{"formula": "GaVC2", "sg": "#186", "case": "(11-20) surface, film thickness 6.6 Å", "xc": "GGA-PBEsol", "calculated band gap [eV]": 0.50}
{"formula": "Zn3SSeTe", "sg": "#156", "case": "(11-20) surface, film thickness 6.1 Å", "xc": "PBE0@PBE", "electron affinity [eV]": 3.11}
{"formula": "ordered Sn0.5Ge0.5O2", "sg": "#65", "case": "neutral O vacancy (next to 2 Ge and 1 Sn), 24-atom supercell, referenced to the pure elements", "xc": "RPBE", "remark": "doubtful: it includes the strain energy of another functional's geometry", "formation energy [eV]": 3.08}
{"formula": "corundum-type Ga2O3", "case": "(0001) surface, film thickness 6.7 Å", "xc": "GGA-PBE", "remark": "doubtful: it includes the strain energy of another functional's geometry", "surface energy [J/m²]": 0.96}
{"formula": "ordered Ga0.5Al0.5As", "sg": "#160", "case": "neutral native Ga interstitial, 32-atom supercell, referenced to the pure elements", "xc": "PBE+D3(BJ)", "remark": "doubtful: it includes the strain energy of another functional's geometry", "formation energy [eV]": 2.58}
{"formula": "MoPt2", "sg": "Immm", "case": "(001) surface, 8.3 Å film", "xc": "GGA-PBEsol", "work function [eV]": 5.54}
{"formula": "Cd2HF3", "sg": "#224", "xc": "r²SCAN", "mean electron effective mass [electron masses]": 0.86}
{"formula": "NbRu2Al", "sg": "#123", "case": "(110) surface, film thickness 8.7 Å", "xc": "MS2", "density of states within about 0.2 eV of the Fermi level [states/eV per atom]": 0.472}
{"formula": "CdHg2Te3", "sg": "#44", "case": "(010) surface, film thickness 20.7 Å", "xc": "GGA-PBEsol", "ionization potential [eV]": 5.00}
{"formula": "LaOs4As12", "sg": "#204", "xc": "GGA-PBEsol", "remark": "doubtful", "density of states within about 0.4 eV of the Fermi level [states/eV per atom]": 0.295}
{"formula": "1T-HfS2", "sg": "P-3m1", "case": "sheet, 5 layers", "xc": "PBE0@PBE", "electron affinity [eV]": 4.56}
{"formula": "MgCdHgS3", "sg": "#156", "case": "Ga replacing Hg, 1/4 substitution", "xc": "r²SCAN", "remark": "doubtful", "substitution energy [eV]": -0.51}